DFT results

With r2SCAN, with a whole hole, we obtain for monoclinic Co$_{3}$Se$_{4}$ (element: Se, hole: whole) (remark: may be 1 to 2 eV off in a magnet with no gap) a first inflection of the Se K edge with a whole hole of 12676.6 eV, a first peak of the Se K edge with a whole hole of 12677.8 eV and a tallest peak of the Se K edge with a whole hole of 12687.7 eV.